Compound & Symmetry & Case & Method & Remark & ΔE_sub [eV] \\
\hline
B11 CuTi & - & Mn replacing Ti, 1 in 16 & DFT (PBEsol) & - & 0.90 \\
GeInNa & F-43m, #216 & Hg replacing Na, 1 in 8 & DFT (PBEsol) & - & 1.02 \\
Al4LaNb2 & I4/mmm, #139 & Ta replacing Nb, 1 in 8 & r2SCAN meta-GGA & - & 0.19 \\
NO2TiY & I212121, #24 & As replacing N, 1 in 8 & DFT (PBEsol) & - & 4.50 \\
NTi3 & R-3c, #167 & Sn replacing Ti, 1 in 24 & r2SCAN+SOC & doubtful: it includes the strain energy of another functional's geometry & 1.67 \\
FeLaSn3 & I4mm, #107 & Co replacing Fe, 1 in 5 & PET-OMat-S (machine-learned potential) & - & -0.50 \\
L21 AlCo2Fe & - & Li replacing Fe, 1 in 8 & DFT (PBEsol) & - & 0.71 \\
CoPTa4 & P4/mcc, #124 & C replacing P, 1 in 4 & BEEF-vdW & - & 2.31 \\